Hg3 Mg1 S4 in No. 12 | SevenNet-l3i5 (machine-learned potential) | lowest optical phonon at the zone centre (negative if imaginary): -56.87 cm⁻¹